At the DFT-PBEsol level, MgZn$_2$Te$_3$ in P3m1 shows a compression modulus of 45 GPa.

According to MACE-MPA-0 (machine-learned potential), WVC$_2$ in R3m has a compression modulus of 196 GPa.

At the DFT-PBEsol level, diamond cubic Si in Fd-3m shows a compression modulus of 94 GPa. As measured, it has a bulk modulus of 99 GPa (diamond).

According to DFT (LDA), α-alane has a compression modulus of 42 GPa. In the lab, it shows a bulk modulus of 40 GPa.

According to DFT-PBEsol, NiAs-type PtSb in P6$_3$/mmc has a compression modulus of 143 GPa.

According to DFT-PBEsol, wurtzite cadmium selenide (pressure: 2 GPa) has a compression modulus of 61 GPa. In the lab, CdSe (P63mc) at ambient pressure shows a bulk modulus of 55 GPa.

According to Stillinger-Weber (force field), HgZn$_2$Se$_2$Te in P3m1 has a compression modulus of 62 GPa.

At the DFT (LDA) level, face-centered cubic lanthanum shows a compression modulus of 29 GPa. Experimentally, it has a bulk modulus of 24.8 GPa (fcc).

According to DFT-PBEsol, Fe2ZrSi2 in I4/mmm has a compression modulus of 198 GPa.

According to DFT-PBEsol, Cd$_4$TeS$_3$ in P$\bar{4}$3m has a compression modulus of 55 GPa.

According to DFT-PBEsol, zincblende cadmium telluride ((001) plane strained biaxially by +1.2%) has a compression modulus of 40 GPa. In the lab, unstrained CdTe (cubic ZnS type, F-43m) shows a bulk modulus of 42 GPa (mean cation polyhedral modulus, equals crystal's by symmetry).

According to PET-OMAD-S (machine-learned potential), Li2AuSn in F-43m (at 4 GPa) has a compression modulus of 82 GPa.

According to DFT (LDA), TiNi2Ga in Fm-3m (on the lattice of TiNi2Sn) has a compression modulus of 119 GPa.

According to PET-OMAD-S (machine-learned potential), Ti$_2$RuAl in P4/mmm has a compression modulus of 147 GPa.

At the DFT-PBEsol level, magnesium germanium nitride (MgGeN$_2$) in R3m ((0001) plane strained biaxially by -0.75%) shows a compression modulus of 146 GPa.

According to DFT-PBEsol, aluminum antimonide (AlSb) in F$\bar{4}$3m ((001) plane strained biaxially by +0.5%) has a compression modulus of 53 GPa. In the lab, unstrained AlSb (zincblende, F-43m) shows a bulk modulus of 58 GPa.

At the DFT-PBEsol level, rocksalt tantalum carbide in Fm$\bar{3}$m shows a compression modulus of 347 GPa. In the lab, it shows a bulk modulus of 283 GPa (rock salt, single crystal, from measured single-crystal elastic constants).

According to DFT-PBEsol, cubic indium nitride has a compression modulus of 135 GPa. Measurements on InN (wurtzite, P63mc) find a bulk modulus of 144 GPa (X-ray diffraction).

At the PBE+D3(BJ) level, 2H-SnS2 in P-3m1 shows a compression modulus of 36 GPa. Experiment gives it a bulk modulus of 27.9 GPa.

At the DFT (LDA) level, SrCaFe$_4$As$_4$ in Cmmm shows a compression modulus of 96 GPa.

At the DFT-PBEsol level, Sr$_4$S$_3$O in Pm$\bar{3}$m shows a compression modulus of 58 GPa.

At the DFT-PBE level, Na in Im-3m shows a compression modulus of 8 GPa. Measurements on it find a bulk modulus of 6.5 GPa.

At the PET-MAD-S 1.6+D3(BJ) (machine-learned potential) level, ScInGaN$_3$ in P3m1 shows a compression modulus of 224 GPa.

At the DFT-PBEsol level, KSnP in P6$_3$mc shows a compression modulus of 31 GPa.